Computed values

[PBEsol] GdSnO in P4/nmm: a = 3.930 Å, length of lattice vector c = 7.865 Å, volumetric mass density = 7.981 g cm⁻³, mean distance to the closest neighbouring atom = 2.521 Å